Q: What does r²SCAN+D4 give for the (100) orthorhombic disodium peroxide surface (space group Immm) (12.5-Å-thick slab)?
A: The VBM depth below vacuum is 3.22 eV.

Task: estimate the DFT-HSE06 result for the Vac(W)^0 defect in cubic V2W intermetallic (space group Fd-3m) (24-atom supercell).
Answer: density of states N(E) averaged over approximately EF ± 0.4 eV 0.613 states/eV per atom

Q: What does r²SCAN+SOC give for Cu substituting for Pd in Pd2AuAl (space group P4/mmm) (1 in 16)?
A: The density of states N(E) averaged over approximately EF ± 0.4 eV is 0.312 states/eV per atom.

Task: estimate the DFT-r2SCAN result for the (110) orthorhombic C3GeSi4 surface (space group Pmc21) (8.6-Å-thick slab).
Answer: electron affinity (EA) 4.18 eV

Q: What does DFT-PBEsol give for the (100) face of monoclinic Au6In2Sn intermetallic (space group C2/m) (6.5-Å-thick slab)?
A: The specific surface energy is 0.89 J/m^2.

Task: estimate the PET-OMAD-S (machine-learned potential) result for NbW2Mo3 (space group Cmmm).
Answer: formation energy from the elements -0.04 eV/atom

Q: What does DFT-PBEsol give for trigonal Gd2Pd6In intermetallic (space group P-3m1)?
A: The net spin moment is 1.57 μ_B/atom.

Task: estimate the DFT-PBEsol result for the (110) surface of Ir3Rh5 (space group P4/mmm) (5.7 Å film).
Answer: density of states N(E) averaged over approximately EF ± 0.2 eV 1.376 states/eV per atom

Q: What does DFT-PBEsol give for the (11-20) face of trigonal Ni2Ag2In5Bi intermetallic (space group P3m1) (6.8-Å-thick slab)?
A: The work function Φ is 4.23 eV.

Task: estimate the DFT-PBEsol result for the (010) face of monoclinic potassium hexafluoroarsenate(V) (space group C2/m) (7.7-Å-thick slab).
Answer: electron affinity (EA) 4.04 eV

Task: estimate the DFT-r2SCAN result for a neutral N interstitial in PdAu3Cu2In3 (space group P-62m) (27-atom cell).
Answer: density of states N(E) averaged over approximately EF ± 0.4 eV 0.307 states/eV per atom

Task: estimate the DFT-r2SCAN result for a (100)-oriented film of yttrium scandium antimonide YSc2Sb3 (film thickness ~8 Å, {110}-oriented with respect to the parent cubic axes, Lu in place of the outermost Y).
Answer: work function Φ 4.17 eV

Task: estimate the HISS result for tetragonal GeSc4Se3 (space group I4/mmm).
Answer: density of states N(E) averaged over approximately EF ± 0.4 eV 0.316 states/eV per atom

Q: What does DFT-r2SCAN give for hexagonal Ba2SrAg6 intermetallic (space group P6/mmm)?
A: The formation energy from the elements is -0.28 eV/atom.

Task: estimate the DFT-r2SCAN result for the Ti(Ta)^0 defect in tetragonal TiTaCo2Al4 intermetallic (space group P4mm) (32-atom supercell).
Answer: average outward relaxation of the first-neighbor shell around the defect -0.004 Å and maximum host-atom displacement 0.017 Å

Task: estimate the HSE06+D3(BJ) result for Cl substituting for Se in Hf2TaS4Se2 (space group P-1) (1 in 8).
Answer: substitutional energy -0.85 eV

Task: estimate the DFT-r2SCAN result for the Cd(Zn) defect (6-fold site) in triclinic ZrNiZn3 intermetallic (space group P-1) (site fraction 1/18).
Answer: density of states N(E) averaged over approximately EF ± 0.4 eV 0.528 states/eV per atom

Task: estimate the DFT-PBEsol result for the (100) face of orthorhombic YPd2Ga intermetallic (space group Pnma) (7.3-Å-thick slab).
Answer: specific surface energy 1.69 J/m^2

Task: estimate the DFT-PBEsol result for trigonal BC2Ga3Ni9 (space group P-3m1).
Answer: formation energy from the elements -0.16 eV/atom

Task: estimate the r²SCAN+D3(BJ)-ATM result for the Sb(Te) defect (site 1 of 4) in trigonal HfSe2Te2Ti (space group P3m1) (site fraction 1/12).
Answer: substitutional energy 1.40 eV

Q: What does DFT-PBEsol give for the (010) monoclinic iridium diphosphide surface (space group P21/c) (8.7-Å-thick slab)?
A: The computed band gap Eg is 0.00 eV.
Experiment gives bulk IrP2 (arsenopyrite, P21/c) an optical gap of 1.0 eV (powder, 295 K, approximate, diffuse reflectance).

Q: What does r²SCAN+D4 give for the (100) tetragonal barium gallium aluminum telluride BaGaAlTe4 surface (space group P4/nbm) (12.6-Å-thick slab)?
A: The electron affinity (EA) is 3.92 eV.

Task: estimate the r²SCAN+rVV10 result for the (100) orthorhombic rubidium difluoroiodate surface (space group Pca21) (12.7-Å-thick slab).
Answer: computed band gap Eg 4.46 eV

Task: estimate the DFT-r2SCAN result for the (11-20) face of rhombohedral Ni2AuSn4 intermetallic (space group R-3m) (10.5-Å-thick slab).
Answer: work function Φ 4.56 eV